## hydroxylated (101) face of α-cristobalite SiO2 with 4.9 OH nm⁻² present as single silanols, band of the O-H stretch of hydrogen-bonded OH bonded to Si (the higher in wavenumber of 2 such; one mode per cell) at the reacting site after the step O-H* + Mo(NMe2)4 → O-Mo(NMe2)3* + HNMe2, A_cell = 1.6 nm²
DFT-PBEsol results
remark: such values missed their lab check in r2SCAN+rVV10; the product may have lower forms
wave number (harmonic): 3230 1/cm